First-principles data

Q: What does r²SCAN give for an O atom (bonded to 3 In and 1 Zn; 3.27 Å from the defect) at an O vacancy holding one H (charge -1; as H on metal; the missing O was bonded to 2 In and 1 Ga; nearest metals Ga at 1.8 Å, In at 2.2 Å, In at 2.5 Å, Ga at 3.2 Å and In at 3.5 Å) in low-density a-InGaZnO₄ (ρ = 5.24 g/cm³) (remark: not checked against measurements; a learned potential made the glass; metals trap two of the electrons, and in HSE06 such forms are almost never as stable as charge +1; includes a lasting rearrangement of the glass; without the cell's charged background, about 0.2 eV higher per unit of positive charge; with the core hole its sign may differ)?
A: The initial-state contribution to the O 1s binding energy shift from the average over O atoms in the defect-free film is 0.41 eV and the initial-state chemical shift of the O 1s XPS binding energy from the same atom's defect-free value is -0.05 eV.